We ran r2SCAN+rVV10 on initially bare bixbyite Y2O3(111), after adsorbing 9.3 HBr per nm² (1.94 nm² cell) (remark: a rebuilt layer, which a real surface needn't reach) and found that its mean Bader charge of added Br bonded to 3 Y is -0.74 e and its average Br–Y bond length of added Br bonded to 3 Y is 2.984 angstrom.

When the gas-phase dissociation AlMe2(CH2SiMe3) → AlMe(CH2SiMe3) + CH3 is calculated with CCSD(T)//ωB97X-D3(BJ) (remark: not checked against measurements), the dissociation energy at 0 K is 3.53 eV.

When the etch step SF4(g) → F (on 1 Ti) + SF3 (on 1 O), with the surface's Ti-O parted (SF4 breaking its S-F bond) on bare anatase TiO$_{2}$(001) (surface unit cell of 1.28 nm²) is calculated with r2SCAN+rVV10 (remark: the surface is metastable, as it has a lower form), the zero-point energy correction to the reaction energy, from separated reactants to product is 0.03 eV.

When the reaction Al* + 3 F* + PEt3(g) → Al vacancy + AlF3(PEt3)(g) at a top Al atom (originally bonded to 3 F and 3 O) on F-terminated α-Al$_{2}$O$_{3}$(0001) (10.2 F/nm²) (rebuilt surface geometry, in-plane cell area 1.37 nm²) is calculated with RPBE//r2SCAN+rVV10 (remark: not checked against measurements; the surface has many rebuilt forms, and lower ones may exist), the overall reaction energy per atom removed is 1.42 eV.